According to the learned potential PET-MAD, at its own relaxed structure and not DFT's, CaTcH3 (space group Pm-3m, no. 221) has a MLIP-relaxed volume of 9.64 A^3/atom, a ML-potential energy of formation for structures optimised with the same potential of -0.303 eV per atom and a formation energy with respect to competing phases, with relaxations and energies from the same ML interatomic potential of 175 meV per atom.

At the the learned potential PET-MAD, at its own relaxed structure and not DFT's level, SbTe (space group Cmcm, no. 63) shows a MLIP-relaxed volume of 30.40 A^3/atom, a ML-potential energy of formation for structures optimised with the same potential of 0.029 eV per atom and a formation energy with respect to competing phases, with relaxations and energies from the same ML interatomic potential of 159 meV per atom.